Compound; Space group; Method; Formation energy [eV per atom]
LuCoGe; Pnma; r2SCAN; -0.64
V5Se2S6; C2/m, no. 12; r2SCAN; -1.15
Np2NaF9; Pnma, no. 62; r²SCAN+U; -3.84
AlPtMnTi; F-43m, no. 216; r2SCAN; -0.71